crystal, functional, remark, thermodynamic threshold energy at 0 K [eV]
dissociative ionization of gaseous CoBr(CO)₂ into Co(CO)₂ + Br⁺ + 2 e⁻ by electron impact, ωB97M-V//ωB97X-D3(BJ), not checked against measurements; the double hybrid and the other functionals disagree, 15.06